First-principles data

[DFT-PBEsol] YPS₄ in I4̄: mass per unit volume = 3.113 g/cc, average nearest-neighbor distance ⟨dNN⟩ = 2.170 angstrom, lattice parameter along the a axis = 6.185 angstrom, unit-cell parameter c = 6.920 angstrom, Y-site bond length averaged over the 4 nearest neighbours = 2.728 angstrom
[DFT-r2SCAN] antiperovskite Sc₃InB in Pm3̄m: density of states N(E) averaged over approximately EF ± 0.2 eV = 0.788 states/eV per atom, directionally averaged bare plasma frequency = 2.796 eV, mean ρ0 × λ over crystal directions = 18.58 10⁻¹⁶ Ω m²